First-principles data

At the WC level, Fe3Ni (space group Fm-3m) (remark: doubtful: the cell and its end members may not have kept one structure) shows a mixing energy relative to Fe and Ni in the Im-3m structure of 4.419 meV atom⁻¹. According to EAM (force field), FeNi3 (space group Fm-3m) (remark: doubtful: the cell and its end members may not have kept one structure) has a mixing energy relative to Fe and Ni in the Im-3m structure of 39.07 meV atom⁻¹.